With r²SCAN-L, we obtain for Pd_Zr (q = 0) in tetragonal HfZr2Pd [P4/mmm] (cell size N_atoms = 32) a density of states within about 0.4 eV of the Fermi energy of 0.929 states/eV per atom. With TM, we obtain for Lu_La (next to 3 As, 2 Bi and 1 Sb) in monoclinic La4As2SbBi [P2/m] (1 out of 16) a density of states within about 0.4 eV of the Fermi energy of 0.203 states/eV per atom. Calculations on C_O in monoclinic Ba4In2O [P21/m] (1 out of 4) with DFT (PBEsol) yield a density of states within about 0.4 eV of the Fermi energy of 0.832 states/eV per atom. Calculations on Au substituting for Pd in PdAl2 [Pnma] (1 in 8) with optB88-vdW yield a density of states within about 0.4 eV of the Fermi energy of 0.240 states/eV per atom. With vdW-DF2, we obtain for Ir_Mg (q = 0) in rhombohedral Mg2IrCu3 [R-3m] (cell size N_atoms = 24) a density of states within about 0.4 eV of the Fermi energy of 0.473 states/eV per atom. With r²SCAN+rVV10, we obtain for Mn_Ge in cubic Cr3Ge [Pm-3n] (1 out of 8) a density of states within about 0.4 eV of the Fermi energy of 0.722 states/eV per atom, a degree of spin polarisation around E_F of 1.63 % and a maximum site-projected spin moment of 2.744 μ_B. Calculations on L12 ZrAl3 [Pm-3m] with HSE06 hybrid DFT yield a density of states within about 0.4 eV of the Fermi energy of 0.368 states/eV per atom. With r2SCAN meta-GGA, we obtain for orthorhombic Pd14ZnAs [Amm2] a density of states within about 0.4 eV of the Fermi energy of 1.043 states/eV per atom. With r2SCAN meta-GGA, we obtain for B substituting for C (site 3 of 3) in Cu2C3S3 [P-1] (1 in 12) a density of states within about 0.4 eV of the Fermi energy of 0.234 states/eV per atom. Calculations on Hf_Ca in trigonal CaLaAl2Si2 [P-3m1] (1 out of 4) with OFR2 yield a density of states within about 0.4 eV of the Fermi energy of 0.369 states/eV per atom. With r2SCAN meta-GGA, we obtain for V_Hf (q = 0) in cubic Sr2HfAlO6 [Fm-3m] (cell size N_atoms = 40) a density of states within about 0.4 eV of the Fermi energy of 0.808 states/eV per atom. With r²SCAN+rVV10, we obtain for tetragonal NiAg2Zn5 [I4/mmm] a density of states within about 0.4 eV of the Fermi energy of 0.259 states/eV per atom. With vdW-DF3-opt1, we obtain for Hf_La (8-fold site) in monoclinic La4CuO7 [C2/m] (1 out of 12) a density of states within about 0.4 eV of the Fermi energy of 0.096 states/eV per atom. Calculations on V_Ag (q = 0) in cubic AgAuSn [F-43m] (cell size N_atoms = 24) with AM05 yield a density of states within about 0.4 eV of the Fermi energy of 0.399 states/eV per atom. With BEEF-vdW, we obtain for Ag_Fe in tetragonal Yb2FeS4 [I41/amd] (1 out of 4) (remark: 4f moments left out) a density of states within about 0.4 eV of the Fermi energy of 0.318 states/eV per atom, a degree of spin polarisation around E_F of -94.90 %, a net spin magnetisation per cell of 13 μ_B and a maximum site-projected spin moment of 3.348 μ_B. With DFT (PBEsol), we obtain for a neutral La interstitial in La2PdSi3 [P6/mmm] (24-atom cell) a density of states within about 0.4 eV of the Fermi energy of 0.423 states/eV per atom. Calculations on Sb substituting for Sn (next to 2 Ge and 2 Sn) in Si2GeSn [Pmm2] (1 in 8) with DFT (PBEsol) yield a density of states within about 0.4 eV of the Fermi energy of 0.196 states/eV per atom. With DFT (PBEsol), we obtain for Co_Cu in tetragonal CuHfP2 [P4/nmm] (1 out of 8) a density of states within about 0.4 eV of the Fermi energy of 0.305 states/eV per atom. Calculations on Au_Ag in rhombohedral SrMg4AgZn2 [R-3m] (1 out of 4) with r2SCAN meta-GGA yield a density of states within about 0.4 eV of the Fermi energy of 0.392 states/eV per atom. With rev-vdW-DF2, we obtain for V_Ag (q = 0) in monoclinic Ca2AgGa5 [P21/m] (cell size N_atoms = 32) a density of states within about 0.4 eV of the Fermi energy of 0.328 states/eV per atom. With r2SCAN meta-GGA, we obtain for a neutral Pd vacancy (site 5 of 5) in Pd14AuBi [P4/mmm] (32-atom cell) a density of states within about 0.4 eV of the Fermi energy of 1.277 states/eV per atom. With r²SCAN+SOC, we obtain for trigonal Y3AuAl3Si2 [P31m] a density of states within about 0.4 eV of the Fermi energy of 0.416 states/eV per atom. Calculations on Pb_Sb in tetragonal Y4SiSb2 [I-42d] (1 out of 8) with DFT (PBEsol) yield a density of states within about 0.4 eV of the Fermi energy of 0.754 states/eV per atom. With rev-vdW-DF2, we obtain for Al_Ge in tetragonal YPdZnGe2 [I-4m2] (1 out of 10) a density of states within about 0.4 eV of the Fermi energy of 0.238 states/eV per atom.